First-principles data

## orthorhombic Ga4La3Mg4 in #71
r²SCAN results
interband ε2 (0.5 eV): 33
interband ε2 (0.75 eV): 26
interband ε2 (1 eV): 31
interband ε2 (1.25 eV): 24
interband ε2 (1.5 eV): 28
interband ε2 (2 eV): 29

## MgCoB in P4/nmm
r²SCAN results
interband ε2 (3 eV): 9.3
interband ε2 (5 eV): 9.2

## rhombohedral AsAu2Sn in #166
r²SCAN results
interband ε2 (0.5 eV): 90
interband ε2 (0.75 eV): 61
interband ε2 (1 eV): 75
interband ε2 (1.25 eV): 52
interband ε2 (1.5 eV): 40
interband ε2 (2 eV): 22

## orthorhombic Al2HfZr in #38
r²SCAN results
interband ε2 (3 eV): 14
interband ε2 (5 eV): 11

## orthorhombic InLaMg2Sn in #63
r²SCAN results
interband ε2 (3 eV): 14
interband ε2 (5 eV): 5.0

## hexagonal Cu2GaY in #194
r²SCAN results
interband ε2 (3 eV): 9.8
interband ε2 (5 eV): 7.9

## hexagonal IrPd2Sc3Sn3 in #189
r²SCAN results
interband ε2 (0.5 eV): 3.4
interband ε2 (0.75 eV): 3.6
interband ε2 (1 eV): 11
interband ε2 (1.25 eV): 21
interband ε2 (1.5 eV): 19
interband ε2 (2 eV): 28

## orthorhombic BLaPt3 in #74
r²SCAN results
interband ε2 (3 eV): 14
interband ε2 (5 eV): 7.9

## Mg6Rh5Au in Cmmm
r²SCAN results
interband ε2 (0.5 eV): 59
interband ε2 (0.75 eV): 31
interband ε2 (1 eV): 23
interband ε2 (1.25 eV): 20
interband ε2 (1.5 eV): 19
interband ε2 (2 eV): 15

## Mg3Zr2In3 in Pmmm
r²SCAN results
interband ε2 (0.5 eV): 12
interband ε2 (0.75 eV): 15
interband ε2 (1 eV): 18
interband ε2 (1.25 eV): 20
interband ε2 (1.5 eV): 22
interband ε2 (2 eV): 22

## LaSb3 in Pm-3m
r²SCAN+rVV10 results
interband ε2 (0.5 eV): 36
interband ε2 (0.75 eV): 67
interband ε2 (1 eV): 40
interband ε2 (1.25 eV): 26
interband ε2 (1.5 eV): 20
interband ε2 (2 eV): 24

## tetragonal AlPt4Si in #123
r²SCAN results
interband ε2 (0.5 eV): 24
interband ε2 (0.75 eV): 26
interband ε2 (1 eV): 35
interband ε2 (1.25 eV): 33
interband ε2 (1.5 eV): 30
interband ε2 (2 eV): 24

## orthorhombic Ba2Pt2Zn in #43
r²SCAN results
interband ε2 (0.5 eV): 57
interband ε2 (0.75 eV): 39
interband ε2 (1 eV): 31
interband ε2 (1.25 eV): 24
interband ε2 (1.5 eV): 16
interband ε2 (2 eV): 11

## TiTaNbPd in F-43m
r²SCAN results
interband ε2 (0.5 eV): 91
interband ε2 (0.75 eV): 91
interband ε2 (1 eV): 81
interband ε2 (1.25 eV): 59
interband ε2 (1.5 eV): 47
interband ε2 (2 eV): 40

## monoclinic IrSnY2 in #11
r²SCAN results
interband ε2 (3 eV): 12
interband ε2 (5 eV): 8.7

## PtRh5Se8 in F-43m
r²SCAN results
interband ε2 (3 eV): 12
interband ε2 (5 eV): 4.6

## hexagonal Ga3Rh2RuZr3 in #189
r²SCAN results
interband ε2 (0.5 eV): 86
interband ε2 (0.75 eV): 51
interband ε2 (1 eV): 32
interband ε2 (1.25 eV): 16
interband ε2 (1.5 eV): 13
interband ε2 (2 eV): 16

## monoclinic Ag2BaZn3 in #12
r²SCAN results
interband ε2 (3 eV): 7.0
interband ε2 (5 eV): 3.4

## ZrNb2Ru5B2 in Cmmm
r²SCAN results
interband ε2 (0.5 eV): 15
interband ε2 (0.75 eV): 8.8
interband ε2 (1 eV): 14
interband ε2 (1.25 eV): 20
interband ε2 (1.5 eV): 25
interband ε2 (2 eV): 34

## C10H4AgN2S8 in Pnnm
r²SCAN+rVV10 results
interband ε2 (0.5 eV): 0.00
interband ε2 (0.75 eV): 0.47
interband ε2 (1 eV): 3.5
interband ε2 (1.25 eV): 5.0
interband ε2 (1.5 eV): 1.1
interband ε2 (2 eV): 0.18

## monoclinic Al11PdSr in #12
r²SCAN results
interband ε2 (0.5 eV): 151
interband ε2 (0.75 eV): 104
interband ε2 (1 eV): 72
interband ε2 (1.25 eV): 58
interband ε2 (1.5 eV): 45
interband ε2 (2 eV): 29

## Ta2MoSi6 in C222
r²SCAN results
interband ε2 (0.5 eV): 38
interband ε2 (0.75 eV): 27
interband ε2 (1 eV): 14
interband ε2 (1.25 eV): 9.9
interband ε2 (1.5 eV): 12
interband ε2 (2 eV): 22

## tetragonal AlGeTi in #129
r²SCAN results
interband ε2 (0.5 eV): 13
interband ε2 (0.75 eV): 11
interband ε2 (1 eV): 15
interband ε2 (1.25 eV): 22
interband ε2 (1.5 eV): 20
interband ε2 (2 eV): 21

## orthorhombic BaIr2Sr in #38
r²SCAN results
interband ε2 (0.5 eV): 34
interband ε2 (0.75 eV): 16
interband ε2 (1 eV): 11
interband ε2 (1.25 eV): 11
interband ε2 (1.5 eV): 12
interband ε2 (2 eV): 13